Computed values

DFT-PBEsol gives monoclinic ordered Ga0.5Al0.5As0.25Sb0.75 (Cm) a calculated gap between filled and empty levels of 0.000 eV.
AM05 gives orthorhombic BiAu2Ba5 (Fmmm) a calculated gap between filled and empty levels of 0.000 eV.
DFT-r2SCAN predicts that a vanadium substitutional on Mo in rocksaline MoMgN2 (1 out of 8) has a calculated gap between filled and empty levels of 0.000 eV.
rev-vdW-DF2 predicts that a neutral Te-on-I antisite in InTeI (C2/m) (36-atom cell) has a calculated gap between filled and empty levels of 0.094 eV.
DFT-HSE06 predicts that neutral antisite Mg on the Ag sublattice (MgAg) in tetragonal Ag2MgGeTe4 (I-42m) (32-atom host supercell) has a calculated gap between filled and empty levels of 0.000 eV.
DFT-r2SCAN gives a Sn substitutional on P (SnP) (site 2 of 2) in trigonal In3PSb2 (P3m1) (1 out of 6) (remark: doubtful: the moment doesn't fit the electron count, so bands are partly filled on this k-mesh) a calculated gap between filled and empty levels of 0.000 eV.
RS-DDH gives a N substitutional on O (NO) (site 1 of 3) in double perovskite TaAlCa2O6 (1 out of 24) a calculated gap between filled and empty levels of 3.049 eV, a net spin moment of the cell of 1 μB and a largest spin moment on one atom of 0.652 μB.
sX-LDA predicts that a neutral Sc vacancy defect (VSc) (site 1 of 2) in monoclinic ordered ScTa0.5Nb0.5O4 (C2) (24-atom host supercell) has a calculated gap between filled and empty levels of 1.597 eV, a net spin moment of the cell of 3 μB and a largest spin moment on one atom of 0.764 μB.
sX-LDA predicts that a S substitutional on O (SO) in monoclinic Bi2Sr4O (P21/m) (1 out of 4) has a calculated gap between filled and empty levels of 0.086 eV.
vdW-DF3-opt1 predicts that a P substitutional on O (PO) (site 3 of 6) in rhombohedral In2Cd3O6 (R3m) (16.7% P substitution) has a calculated gap between filled and empty levels of 0.000 eV.
N12 gives In7N2P3As2 (P1) a calculated gap between filled and empty levels of 0.000 eV.
DFT-HSE06 gives an I substitutional on Te (ITe) (next to 4 Hg) in monoclinic ordered Hg0.75Zn0.25Se0.5Te0.5 (Pm) (1 out of 8) a calculated gap between filled and empty levels of 0.000 eV.
DFT-PBEsol predicts that a vanadium substitutional on Ag (site 2 of 2) in orthorhombic silver thioarsenate (Ag3AsS4) (Pmn21) (1 out of 12) has a calculated gap between filled and empty levels of 0.112 eV.
DFT-PBEsol predicts that neutral antisite Zn on the Bi sublattice (ZnBi) in cubic BiGaZn (F-43m) (24-atom host supercell) has a calculated gap between filled and empty levels of 0.000 eV.
DFT-r2SCAN predicts that a neutral Se vacancy defect (VSe) (site 6 of 6) in rhombohedral ordered Cd0.625Zn0.375Se0.75Te0.25 (R3m) (48-atom host supercell) has a calculated gap between filled and empty levels of 0.188 eV.
N12 gives an Ag substitutional on Pb (AgPb) (3-fold site) in tetragonal red lead (Pb3O4) (P42/mbc) (1 out of 12) a calculated gap between filled and empty levels of 0.243 eV.